First-principles data

At the HSE06+D3(BJ) level, S4 Se1 Sn4 Te3 [Pm] (remark: doubtful: it includes the strain energy of another functional's geometry) shows a ΔH_mix relative to SnSSe (Pmc21) and SnSTe (Pmc21) of 8.961 meV per atom.